Crystal & Case & Functional & Remark & Energy to desorb the etch product [eV] \\
\hline
(110) face of alpha-PdCl2 & reaction Pd(Me2amd)* + Cl* → Pd vacancy + PdCl(Me2amd)(g) (Me2amd = N,N'-dimethylacetamidinate) at a top Pd atom (originally bonded to 4 Cl), 1.55 nm² cell & r2SCAN+rVV10 & not checked against measurements & 4.32 \\